Computed values

Calculations on SrAl3CmO7 (Cmm2) with r2SCAN yield an energy above the convex hull of 3 meV atom⁻¹, a cohesive energy of 6.40 eV atom⁻¹, a crystallographic density D_x of 5.50 g/cm³, a total magnetic moment of 0.00 μB per formula unit and a formation energy per atom including spin-orbit coupling of -3.375 eV atom⁻¹.